DFT results

monoclinic Nb2AlTiC4(010) (space group C2/m), 7.7 Å thick film by PBEsol -> electron work function 4.29 eV